Calculated properties

Crystal; Symmetry; System; Theory; Remark; Result; measured
Sm₃Ru₄Ge₁₃ (samarium ruthenium germanide); Pm-3n, No. 223; (210) surface plane; r²SCAN; -; surface energy 1.1 J/m2; -
As₂Te₂Se; R-3m, No. 166; -; r²SCAN+D4; -; formation energy 0.0 eV/atom; -
Fe₁₅Pd₄₄P (iron palladium phosphide); P4/m, No. 83; -; r²SCAN; -; "density 10.69 g/cm³; energy above competing phases 26 meV/atom; cohesive energy 4.39 eV/atom; states at Fermi level 0.48 per eV per atom"; -
Ba₇CuAl₁₇Se₃₂ (barium copper aluminum selenide); P1, No. 1; -; r²SCAN; -; bulk modulus 31 GPa; -
In2WO4; C2; (112) surface; r²SCAN+rVV10; perhaps lowered by a distortion; surface energy 0.3 J/m2; -
Ti6TaPd9; Pmma; -; r²SCAN; -; "density 9.52 g/cm³; energy above competing phases 32 meV/atom; cohesive energy 5.11 eV/atom; states at Fermi level 0.72 per eV per atom"; -
Sn₆Mg₂Li₂Na₂B₉N₉Se₁₆; P-6m2, No. 187; -; r²SCAN+rVV10; -; computed band gap 0.8 eV; -
GaAl₃O₆ (gallium aluminum oxide); P2₁/c, No. 14; (100) surface plane; r²SCAN; -; surface energy 0.8 J/m2; -
MnNi3; P63/mmc; -; r²SCAN; -; net magnetic moment 1.4 μB/atom; MnNi3 (phase not stated): saturation moment per atom = 1.02 μB
Cu₂Ag₂Te₃I₂; P-3m1, No. 164; (10-16) surface plane; r²SCAN+rVV10; perhaps lowered by a distortion; surface energy 0.2 J/m2; -
TcLi₄₇O₂₃N; Pm, No. 6; -; r²SCAN; -; "density 2.37 g/cm³; cohesive energy 3.83 eV/atom"; -
A-site-ordered perovskite V₄Cu₃YO₁₂; -; -; r²SCAN; -; "shear modulus 115 GPa; Young's modulus 296 GPa"; -